HSE06+D3(BJ) predicts that an O vacancy near the interface of an amorphous HfO2 layer on a WS2 monolayer (4.2 Å into the amorphous HfO2 from interface 1, at a site bonded to 3 Hf) (remark: one site in one model) has a net magnetic moment (spin only) in charge state +2 of 0.00 μB and a minimum Hf–Hf distance across the vacancy (q = +2) of 3.59 Å.
HSE06 predicts that N on O's site with added F near the interface of amorphous Al2O3 on amorphous InGaZnO4 (2.5 Å into the amorphous InGaZnO4 from interface 1) (remark: one site in one model) has a net magnetic moment (spin only) in charge state +1 of 1 μB and a highest Hirshfeld atomic spin density, on N, q = +1 of 0.58 μB.
HSE06 predicts that O-vacancy defect near the interface of an amorphous ZrO2 film on amorphous SiO2 (3.1 Å into the amorphous SiO2 from interface 1, at a site bonded to 2 Si) (remark: one site in one model) has a net magnetic moment (spin only) in charge state +1 of 1 μB, a minimum Si–Si distance across the vacancy (q = +1) of 4.41 Å and a highest Hirshfeld atomic spin density, on Si, q = +1 of 0.67 μB.
HSE06 gives an O vacancy with added N near the interface of amorphous SiO2 on amorphous InGaZnO4 (model 2) (0.4 Å into the amorphous SiO2 from interface 1) (remark: one site in one model) a net magnetic moment (spin only) in charge state +1 of 0.00 μB, a d_min of the N atom (bond to O, q = +1) of 1.491 Å and an IAO charge of the N atom, charge state +1 of -0.62 e.
HSE06 predicts that Cl on S's site in free-standing monolayer 2H-WS2 (remark: such sites, shapes and spins missed their lab check) has a total magnetic moment (spin only) in charge state +1 of 0.0 μB, a shortest Cl–W bond length, charge state +1 of 2.46 Å, a Bader partial charge on the Cl atom, cell charge +1 of -0.53 e, a total magnetic moment (spin only) in charge state 0 of 1 μB, a shortest Cl–W bond length, charge state 0 of 2.48 Å and a Bader partial charge on the Cl atom, cell charge 0 of -0.56 e.
HSE06 predicts that a Si dangling bond (backed by three C) near the interface of SiO2 on 4H-SiC(1-100) (0.3 Å into the 4H-SiC from interface 1) (remark: one site in one model) has a net magnetic moment (spin only) in charge state 0 of 1 μB, a d_min of the Si atom (bond to C, q = 0) of 1.883 Å, an IAO charge of the Si atom, charge state 0 of 0.78 e and a highest Hirshfeld atomic spin density, on Si, q = 0 of 0.58 μB.
HSE06 gives a missing Si atom close to the SiO2/Si(110) heterointerface (4.7 Å into the Si from interface 1, at a site bonded to 4 Si) (remark: one site in one model) a net magnetic moment (spin only) in charge state -2 of 0.00 μB and a minimum Si–Si distance across the vacancy (q = -2) of 2.58 Å.
r2SCAN gives an extra K atom in hydrogenated amorphous silicon, with 10% H (charge +1, mean over cells' lowest sites) (remark: a learned potential made the glass) a net magnetic moment (spin) of 0 μB.
HSE06 predicts that a Si dangling bond (backed by three Si, a centre of the Pb family) near the interface of SiO2 on Si0.75Ge0.25(110) strained to the silicon lattice (0.8 Å into the Si0.75Ge0.25 from interface 2) (remark: one site in one model) has a net magnetic moment (spin only) in charge state -1 of 0.00 μB, a shortest bond length of the Si atom, to Si, charge state -1 of 2.332 Å and an IAO charge of the Si atom, charge state -1 of -0.33 e.
HSE06 gives interstitial H near the interface of amorphous HfO2 on amorphous In3GaZn2O8 (3.0 Å into the amorphous In3GaZn2O8 from interface 1, bonded to 1 O at charge +1, bonded to 1 Ga + 1 In at charge -1) (remark: one site in one model) a net magnetic moment (spin only) in charge state 0 of 1 μB, an IAO charge of the H atom, charge state 0 of 0.05 e and a highest Hirshfeld atomic spin density, on H, q = 0 of 0.60 μB.
HSE06 predicts that nitrogen vacancy (V_N) in the vicinity of the Si4O5N2/Si(001) interface (0.1 Å into the amorphous Si4O5N2 from interface 2, at a site bonded to 3 Si) (remark: one site in one model; the defect moves or rebonds away from this site) has a net magnetic moment (spin only) in charge state 0 of 1 μB, a minimum Si–Si distance across the vacancy (q = 0) of 2.89 Å and a highest Hirshfeld atomic spin density, on Si, q = 0 of 0.17 μB.
HSE06 predicts that an As DB [one Al, one Ga, one In back-bonded] near the Al2O3/As-terminated In0.5Ga0.5As(001) interface (1.1 Å into the In0.5Ga0.5As from interface 1, the upper As-terminated (001) face of In0.5Ga0.5As against Al2O3) (remark: one site in one model) has a net magnetic moment (spin only) in charge state -1 of 0.00 μB, a d_min of the As atom (bond to Ga, q = -1) of 2.386 Å and an IAO charge of the As atom, charge state -1 of -0.37 e.
HSE06-D3(BJ) on r²SCAN+rVV10 geometries gives a single Cl atom on a pristine freestanding hexagonal SiO2 bilayer (where it lands) a net spin moment of 1 μB and a calculated Γ–Γ electronic gap with 84 membrane atoms per supercell of 2.70 eV.
HSE06 predicts that Nb on W's site beside N on Se's site in free-standing monolayer 2H-WSe2 (remark: such sites, shapes and spins missed their lab check) has a total magnetic moment (spin only) in charge state 0 of 0.0 μB, a shortest Nb–N bond length, charge state 0 of 2.00 Å, a Bader partial charge on the Nb atom, cell charge 0 of 1.67 e, a shortest N–W bond length, charge state 0 of 1.98 Å, a Bader partial charge on the N atom, cell charge 0 of -1.31 e and a total magnetic moment (spin only) in charge state -1 of 1 μB.
HSE06 predicts that an O vacancy with added 2 H near the interface of amorphous Al2O3 on amorphous InGa3Zn2O8 (0.7 Å into the amorphous Al2O3 from interface 1) (remark: one site in one model) has a net magnetic moment (spin only) in charge state +1 of 1 μB and a highest Hirshfeld atomic spin density, on H, q = +1 of 0.27 μB.
HSE06 gives hydrogen at an interstitial site near the junction of orthorhombic-phase HfO2(100) and amorphous SiO2 (0.8 Å into the amorphous SiO2 from interface 2, bonded to 1 O at charge +1, bonded to 2 Hf at charge -1) (remark: one site in one model) a net magnetic moment (spin only) in charge state +1 of 0.00 μB, a d_min of the H atom (bond to O, q = +1) of 0.964 Å and an IAO charge of the H atom, charge state +1 of 0.43 e.